With r2SCAN+rVV10, we obtain for the etch step (*Ge)(*Si)SiF2 + F2(g) → (*Ge)SiF3 + *SiF (F2 breaking the Si-Si back bond; once the site has reacted with 1 F2; Ge in place of one of the site's Si neighbours) on (2×1) Si(100) with one fluorine atom chemisorbed on each atom of the surface dimers (1.18 nm² cell) a shift in the out-of-plane dipole per cell relative to the pre-step surface (positive toward vacuum, after reaction and loss of any volatile product) of -0.04 e Å.